{"compound": "ordered NiGe₀.₂₅Si₀.₇₅", "space_group": "P2₁/m", "method": "r2SCAN", "frequency-pressure slope of the highest phonon mode [cm-1/GPa]": 3.3, "mode Grüneisen parameter γ of the highest optical phonon": 1.41, "minimum mode Grüneisen parameter for frequencies at or above 50 cm-1": 1.3, "bulk modulus (K) [GPa]": 171}
{"compound": "GdOs2CP", "space_group": "Cmcm", "method": "r2SCAN", "frequency-pressure slope of the highest phonon mode [cm-1/GPa]": 4.5, "mode Grüneisen parameter γ of the highest optical phonon": 1.05, "minimum mode Grüneisen parameter for frequencies at or above 50 cm-1": 0.43, "bulk modulus (K) [GPa]": 223}
{"compound": "bismuth pyrotitanate", "space_group": "C2/m", "method": "r2SCAN", "frequency-pressure slope of the highest phonon mode [cm-1/GPa]": -4.6, "mode Grüneisen parameter γ of the highest optical phonon": -0.17, "minimum mode Grüneisen parameter for frequencies at or above 50 cm-1": -7.6, "bulk modulus (K) [GPa]": 30}
{"compound": "BaAg₂SnS₄", "space_group": "I222", "method": "r2SCAN", "frequency-pressure slope of the highest phonon mode [cm-1/GPa]": 6.6, "mode Grüneisen parameter γ of the highest optical phonon": 0.67, "minimum mode Grüneisen parameter for frequencies at or above 50 cm-1": -1.9, "bulk modulus (K) [GPa]": 35}